Calculated properties

We ran PET-OMAD-S (machine-learned potential) on tetragonal TaNbC2 in No. 123 and found that its E_mix (ref. NbC and TaC, both Fm-3m) is -4.245 meV/atom.